DFT results

Compound & System & Theory & Remark & Result \\
\hline
SiCl4 adsorbed on the Co/Si-terminated (100) surface of CoSi at an acetylacetonate precoverage of 2.6 nm⁻² & 1.56 nm² cell, acac: acetylacetonate & rev-vdW-DF2 & this method missed its lab check on clean surfaces & adsorption energy E_ads (negative = bound) -0.43 eV \\
Al(CH3)3 on Al/Sc-terminated Al3Sc(111) in the presence of preadsorbed N(CH3)2 (4.3 × 10¹⁴ cm⁻²) & 1.16 nm² cell & rev-vdW-DF2 & this method missed its lab check on clean surfaces; the surface itself rearranges & adsorption energy E_ads (negative = bound) -0.87 eV \\
SiH3N(CH3)2 adsorbed on Si-terminated NbSi2(10-12) precovered with 5.2 I per nm² & 1.53 nm² cell & r2SCAN+rVV10//rev-vdW-DF2 & the same calculation in rev-vdW-DF2 missed its lab check on clean surfaces; an adsorbed state may be short-lived & adsorption energy E_ads (negative = bound) -0.82 eV \\
ZrCl4 on hydroxylated MgO(111) (13.1 μ-OH per nm²) & coverage 1.09 per nm², intact & HSE06-D3//r2SCAN+rVV10 & not checked against measurements & adsorption energy (negative if bound) -3.01 eV \\
Rh(acac)3 adsorbed on Rh(111) precovered with 3.2 C2H5 per nm² & 1.57 nm² cell, acac: acetylacetonate & rev-vdW-DF2 & this method missed its lab check on clean surfaces & adsorption energy E_ads (negative = bound) -1.65 eV; ΔE_ads relative to the clean surface (positive = weaker adsorption) 0.79 eV \\
HCHO adsorbed on Al-terminated D023-ZrAl3(110) & - & rev-vdW-DF2 & this method missed its lab check & adsorption energy E_ads (negative = bound) -1.85 eV; formation energy taking CH4(g), H2O(g) and H2(g) as reference states 0.49 eV \\
InMe3 adsorbed on Si(111), with one OH on each top Si atom & coverage 0.87 per nm², intact & rev-vdW-DF2//r2SCAN+rVV10 & not checked against measurements; an idealized termination; at best metastable, as a reacted form is lower in r2SCAN+rVV10 & adsorption energy (negative if bound) -0.69 eV \\
adsorbed atomic Cl on Si-terminated NiSi2(111) precovered with PF3 at 1.7 × 10¹⁴ cm⁻² & 1.15 nm² cell & r2SCAN+rVV10//rev-vdW-DF2 & the same calculation in rev-vdW-DF2 missed its lab check on clean surfaces; an adsorbed state may be short-lived & adsorption energy E_ads (negative = bound) -3.75 eV; ΔE_ads relative to the clean surface (positive = weaker adsorption) -0.08 eV \\